Calculated properties

HSE06+SOC gives electrons in the conduction band of Ga2Hf (space group I41/amd, tetragonal) a Seebeck coefficient at 300 K (doping 1e+18 per cm³) of 3 μV/K, a Seebeck coefficient at 300 K (doping 1e+19 per cm³) of 3 μV/K and a Seebeck coefficient at 300 K (doping 1e+20 per cm³) of 3 μV/K.
r²SCAN gives the 193Ir Mössbauer spectrum of SrIrF5 (space group C2/c) a quadrupole splitting (Ir) of -4.28 mm/s, a field gradient Vzz (Ir) of -24.5 ×10²¹ V/m² and a field gradient's asymmetry (Ir) of 0.92.
r²SCAN predicts that recoil-free γ-ray resonance absorption by iridium-193 in Au5Ir2Ba12 (space group C2/m, monoclinic) has a quadrupole splitting (Ir) of 0.99 mm/s, a field gradient Vzz (Ir) of 5.78 ×10²¹ V/m² and a field gradient's asymmetry (Ir) of 0.84.
r²SCAN gives the a-Ti0.8Zn0.2O1.8/1L WS2 insulator-semiconductor interface (remark: a learned potential made the glass; this method failed its lab check) an insulator density of 3.686 g/cm³ and an insulator's optical permittivity of 4.584.
r2SCAN+rVV10 gives TeSeBr (space group Cmcm) a daylight through a 10 nm film of 43 %.
r²SCAN predicts that recoil-free γ-ray resonance absorption by osmium-189 in Os2TmSi2 (space group I4/mmm, tetragonal) has a quadrupole coupling (Os) of 12.86 mm/s, a field gradient Vzz (Os) of 18.1 ×10²¹ V/m² and a field gradient's asymmetry (Os) of 0.00.
r²SCAN gives the 193Ir Mössbauer spectrum of NbRu2Ir (space group P4/mmm) a quadrupole splitting (Ir) of -0.62 mm/s, a field gradient Vzz (Ir) of -4.01 ×10²¹ V/m² and a field gradient's asymmetry (Ir) of 0.00.
r2SCAN with HSE06 band edges predicts that a tungsten-on-lanthanum antisite in low-temperature WLa2O6 (at (0.07, 0.08, 0.92) on Wyckoff site 4a, growth optimized to form this defect) (remark: further charges may be stable) has a formation energy with Fermi level at valence band top (charge -3) of 14.60 eV.
r2SCAN+rVV10 predicts that C15H13HgNOS2 (space group Cc, monoclinic) has a field gradient Vzz (Hg) of -81.8 ×10²¹ V/m² and a field gradient's asymmetry (Hg) of 0.29.
r²SCAN gives IrLa2Ca2 (space group P4/mmm, tetragonal) a field gradient Vzz (La) of -5.47 ×10²¹ V/m², a field gradient's asymmetry (La) of 0.68, a quadrupole coupling size (La) of 27.3 MHz, a highest NQR line (La) of 5.55 MHz, a field gradient Vzz (Ir) of -36.6 ×10²¹ V/m² and a field gradient's asymmetry (Ir) of 0.00.
r2SCAN with HSE06 band edges gives a molybdenum substitutional on vanadium in V2BaTeO8 (space group P21/c, monoclinic) (Wyckoff 4e, fractional coordinates (0.49, 0.16, 0.41), defect formation energy minimized over allowed chemical potentials) a formation energy with Fermi level at valence band top (charge +1) of -1.48 eV, a formation energy with Fermi level at valence band top (charge 0) of 1.17 eV and a formation energy with Fermi level at valence band top (charge -1) of 4.33 eV.
HSE gives a random mixed crystal of Zr0.875Cr0.125O2 (space group P21/c, monoclinic) a calculated band gap of 2.85 eV.